First-principles data

Formula & System & Functional & Remark & Unsigned vacuum potential jump ΔV_vac between opposite faces [eV] \\
\hline
free-standing ZrO2 slab (parent phase: monoclinic P21/c, orientation: (-111), cation layers: 5) & double-sided H2O adsorption, 4 per side per 44 Å² cell & LDA on r2SCAN+rVV10 geometries & not checked against measurements; some molecules are loosely bound and turn easily; sensitive to the arrangement of H & 0.00 \\
a free-standing (111) film of 5 cation layers cut from monoclinic (P21/c) Hf0.5Zr0.5O2 & Hf and Zr in alternate planes, with 3 HCl taken up on each face per 49 Å² cell & PBEsol on r2SCAN+rVV10 geometries & not checked against measurements; sensitive to the arrangement of H & 0.79 \\
free-standing HfO2 slab (parent phase: monoclinic P21/c, orientation: (001), cation layers: 6) & double-sided HCl adsorption, 1 per side per 26 Å² cell & LDA on r2SCAN+rVV10 geometries & not checked against measurements; sensitive to the arrangement of H & 0.00 \\